## hexagonal AlGaYN3 (space group #186)
PBEsol results
long-wavelength refractive index (mean over directions): 2.534
birefringence (extraordinary less ordinary index): -0.129